Compound  Case  Theory  Remark  Result
a-Ga-Zn-O (cation ratio Ga:Zn = 2:1)  13 non-hydroxyl O atoms (those within 4 Å of the defect) at interstitial H (charge -1; as a hydroxyl; nearest metals Ga at 2.3 Å, Zn at 2.4 Å, Ga at 2.5 Å, Ga at 2.5 Å and Zn at 2.7 Å)  DFT-r2SCAN  not checked against measurements; a learned potential made the glass; metals trap two of the electrons; includes a lasting rearrangement of the glass; without the cell's charged background, about 0.2 eV higher per unit of positive charge  mean O 1s binding energy shift in the initial-state approximation, relative to the same atoms without the defect 0.18 eV
thermal ALD of Rh on Rh(211) from [RhCl(PF3)2]2, then O2  doses: 10 Pa for 2 s then 100 Pa for 10 s, with 5 s purges  a mean-field microkinetic model on RPBE//rev-vdW-DF2 (worse than guessing on published processes)  this model missed its lab check; every site acts as a step edge in the model; crowding rests on a rough rule; saturation is unsure, as dense layers rebuild the surface  minimum temperature of the ALD window, scanned from 50 to 400 °C 125 °C
amorphous phase of In-Ga-Zn-O with 1:1:4 cation stoichiometry  Zn atom (bonded to 4 O; to 5 O without the defect; 2.28 Å from the defect) at an O vacancy (charge +2; the missing O was bonded to 1 In, 1 Ga and 2 Zn; nearest metals Zn at 2.1 Å, Zn at 2.3 Å, Ga at 2.3 Å, In at 2.6 Å and Ga at 2.9 Å)  HSE06 on r2SCAN geometries  such values missed their lab check; a learned potential made the glass  ⁶⁷Zn quadrupole coupling C_Q (eQV_zz/h) 15.8 MHz
Si(110) slab with H atoms on the remaining surface sites  band of the As-H stretch of AsH2 bonded to Ge (one mode per cell) at the reacting site after the step AsH3(g) → AsH2* + H* (at two bonded surface atoms (bare Ge and bare Ge)), computational cell 1.3 nm² in area  rev-vdW-DF2  not checked against measurements; the product may have lower forms  infrared intensity per cell for polarization perpendicular to the surface 0.0 km/mol